DFT results

Task: estimate the ωB97M-V//ωB97X-D3(BJ) result for dissociative electron ionisation of an isolated GaCl(OH2) molecule into GaCl⁺, neutral H2O and 2 outgoing electrons (remark: not checked against measurements).
Answer: thermochemical threshold Eth(0 K) 10.22 eV

Task: estimate the ωB97M-V//ωB97X-D3(BJ) result for electron-attachment-induced dissociation of gaseous ScI into I⁻ and a neutral scandium atom (remark: not checked against measurements; a ground state's spin is unsure).
Answer: thermochemical threshold Eth(0 K) -0.04 eV

Q: What does CCSD(T)//ωB97X-D3(BJ) give for the gas-phase dissociative ionization e⁻ + B(tBu)Cl2 → B(tBu)Cl⁺ + Cl + 2 e⁻ (remark: not checked against measurements)?
A: The thermochemical threshold Eth(0 K) is 11.62 eV.

Task: estimate the ωB97M-V//ωB97X-D3(BJ) result for dissociative electron capture by Ga(OH) in the gas phase to form Ga⁻ and OH (remark: not checked against measurements; an atom's spin-orbit lowering may be too small).
Answer: thermochemical threshold Eth(0 K) 4.48 eV

Q: What does ωB97M-V//ωB97X-D3(BJ) give for the gas-phase ion-pair formation e⁻ + InMe(NH2) → In(NH2)⁺ + CH3⁻ + e⁻ (remark: not checked against measurements)?
A: The thermochemical threshold Eth(0 K) is 8.67 eV.

Task: estimate the CCSD(T)//ωB97X-D3(BJ) result for dissociative electron attachment to gas-phase Zr(SiH3)Cl3 producing ZrCl3⁻ and SiH3 (remark: not checked against measurements; a ground state's spin is unsure).
Answer: thermochemical threshold Eth(0 K) 0.91 eV

Q: What does ωB97M-V//ωB97X-D3(BJ) give for the gas-phase dissociative electron attachment e⁻ + VO(OiPr)3 → V(OiPr)3 + O⁻ (remark: not checked against measurements)?
A: The thermochemical threshold Eth(0 K) is 4.36 eV.

Task: estimate the r2SCAN-D4//ωB97X-D3(BJ) result for the gas-phase ion-pair formation e⁻ + O2CH → CO2⁺ + H⁻ + e⁻ (parent molecule: the neutral radical of the formato ligand) (remark: not checked against measurements).
Answer: thermochemical threshold Eth(0 K) 12.55 eV

Task: estimate the ωB97M-V//ωB97X-D3(BJ) result for the gas-phase dissociative ionization e⁻ + HfCl3(OMe) → HfCl2(OMe) + Cl⁺ + 2 e⁻ (remark: not checked against measurements).
Answer: thermochemical threshold Eth(0 K) 18.29 eV

Q: What does B2GP-PLYP-D3(BJ)//ωB97X-D3(BJ) give for ZnCl⁺ formation from gas-phase ZnCl2 (e⁻ + ZnCl2 → ZnCl⁺ + Cl + 2e⁻) (remark: not checked against measurements)?
A: The thermochemical threshold Eth(0 K) is 13.23 eV.

Q: What does ωB97M-V//ωB97X-D3(BJ) give for the gas-phase dissociative ionization e⁻ + NiCl2(NHMe2) → NiCl2⁺ + HNMe2 + 2 e⁻ (remark: not checked against measurements; a ground state's spin is unsure; spin-contaminated)?
A: The thermochemical threshold Eth(0 K) is 12.81 eV.

Q: What does B2GP-PLYP-D3(BJ)//ωB97X-D3(BJ) give for the gas-phase ion-pair formation e⁻ + ZrOCl → ZrO⁺ + Cl⁻ + e⁻ (remark: not checked against measurements)?
A: The thermochemical threshold Eth(0 K) is 8.10 eV.

Q: What does CCSD(T)//ωB97X-D3(BJ) give for the gas-phase ion-pair formation e⁻ + MeCpH → C5H5⁺ (SMILES [C]1=CC=CC1) + CH3⁻ + e⁻ (parent molecule: 1-methylcyclopentadiene) (remark: not checked against measurements; a ground state's spin is unsure)?
A: The thermochemical threshold Eth(0 K) is 12.82 eV.

Task: estimate the PBE0-D3(BJ)//ωB97X-D3(BJ) result for the gas-phase ion-pair formation e⁻ + ScCl3(SMe2) → ScCl2(SMe2)⁺ + Cl⁻ + e⁻ (remark: not checked against measurements).
Answer: thermochemical threshold Eth(0 K) 7.74 eV

Task: estimate the CCSD(T)//ωB97X-D3(BJ) result for the gas-phase dissociative electron attachment e⁻ + ZnH(OMe) → Zn(OMe) + H⁻ (remark: not checked against measurements).
Answer: thermochemical threshold Eth(0 K) 2.75 eV

Q: What does CCSD(T)//ωB97X-D3(BJ) give for the gas-phase dissociative ionization e⁻ + InCl(OMe) → InCl + OCH3⁺ (rearranged) + 2 e⁻ (remark: not checked against measurements)?
A: The thermochemical threshold Eth(0 K) is 8.17 eV.

Task: estimate the r2SCAN-D4//ωB97X-D3(BJ) result for the gas-phase dissociative ionization e⁻ + CuCp(NH3) → CuCp⁺ + NH3 + 2 e⁻ (remark: not checked against measurements).
Answer: thermochemical threshold Eth(0 K) 9.01 eV

Q: What does ωB97M-V//ωB97X-D3(BJ) give for the gas-phase ion-pair formation e⁻ + SnCl3(NMe2) → SnCl2(NMe2)⁺ + Cl⁻ + e⁻ (remark: not checked against measurements)?
A: The thermochemical threshold Eth(0 K) is 7.70 eV.

Q: What does r2SCAN-D4//ωB97X-D3(BJ) give for the gas-phase dissociative ionization e⁻ + GeMeBr3 → GeBr3 + CH3⁺ + 2 e⁻ (remark: not checked against measurements)?
A: The thermochemical threshold Eth(0 K) is 13.03 eV.

Task: estimate the r2SCAN-D4//ωB97X-D3(BJ) result for the gas-phase dissociative electron attachment e⁻ + InCl(NMe2)2 → InCl(NMe2)⁻ + NMe2 (remark: not checked against measurements).
Answer: thermochemical threshold Eth(0 K) -0.57 eV

Task: estimate the PBE0-D3(BJ)//ωB97X-D3(BJ) result for NCO⁺ formation from gas-phase HNCO (e⁻ + HNCO → NCO⁺ + H + 2e⁻) (parent molecule: isocyanic acid).
Answer: thermochemical threshold Eth(0 K) 16.37 eV

Task: estimate the B2GP-PLYP-D3(BJ)//ωB97X-D3(BJ) result for the appearance of O⁺ from gaseous RhOBr under electron impact (co-products: RhBr + 2 e⁻) (remark: not checked against measurements).
Answer: thermochemical threshold Eth(0 K) 17.69 eV

Task: estimate the B2GP-PLYP-D3(BJ)//ωB97X-D3(BJ) result for the gas-phase dissociative ionization e⁻ + WO2(NMe2)2 → WO2(NMe2)⁺ + NMe2 + 2 e⁻ (remark: not checked against measurements).
Answer: thermochemical threshold Eth(0 K) 11.86 eV

Task: estimate the PBE0-D3(BJ)//ωB97X-D3(BJ) result for the gas-phase dissociative ionization e⁻ + Mo(NtBu)Me → Mo(NtBu)⁺ + CH3 + 2 e⁻ (remark: not checked against measurements).
Answer: thermochemical threshold Eth(0 K) 8.75 eV

Q: What does B2GP-PLYP-D3(BJ)//ωB97X-D3(BJ) give for the gas-phase dissociative electron attachment e⁻ + BMe2(OCH2CF3) → BMe2⁻ + OCH2CF3 (remark: not checked against measurements)?
A: The thermochemical threshold Eth(0 K) is 5.93 eV.

Task: estimate the PBE0-D3(BJ)//ωB97X-D3(BJ) result for the gas-phase ion-pair formation e⁻ + SrMe → Sr⁺ + CH3⁻ + e⁻ (remark: not checked against measurements).
Answer: thermochemical threshold Eth(0 K) 7.22 eV

Task: estimate the r2SCAN-D4//ωB97X-D3(BJ) result for the gas-phase dissociative ionization e⁻ + CoH(chd) → Co(chd) + H⁺ + 2 e⁻ (chd: 1,3-cyclohexadiene) (remark: not checked against measurements; a ground state's spin is unsure).
Answer: thermochemical threshold Eth(0 K) 16.73 eV

Task: estimate the PBE0-D3(BJ)//ωB97X-D3(BJ) result for the gas-phase dissociative ionization e⁻ + InMe2(NEtMe) → InMe(NEtMe) + CH3⁺ + 2 e⁻ (remark: not checked against measurements).
Answer: thermochemical threshold Eth(0 K) 12.60 eV

Q: What does B2GP-PLYP-D3(BJ)//ωB97X-D3(BJ) give for the reaction WSCl4(g) + e⁻ → WSCl3(g) + Cl⁻(g) (remark: not checked against measurements)?
A: The thermochemical threshold Eth(0 K) is -0.41 eV.

Task: estimate the r2SCAN-D4//ωB97X-D3(BJ) result for the gas-phase dissociative ionization e⁻ + Sr(allyl)2 → Sr(allyl) + allyl⁺ + 2 e⁻ (remark: not checked against measurements).
Answer: thermochemical threshold Eth(0 K) 10.58 eV

Q: What does ωB97M-V//ωB97X-D3(BJ) give for the gas-phase dissociative electron attachment e⁻ + Co(NH2)(chd) → Co(chd) + NH2⁻ (chd: 1,3-cyclohexadiene) (remark: not checked against measurements; a ground state's spin is unsure)?
A: The thermochemical threshold Eth(0 K) is 2.94 eV.

Q: What does B2GP-PLYP-D3(BJ)//ωB97X-D3(BJ) give for the gas-phase dissociative ionization e⁻ + W(CO)4 → W(CO)3⁺ + CO + 2 e⁻ (remark: not checked against measurements)?
A: The thermochemical threshold Eth(0 K) is 10.20 eV.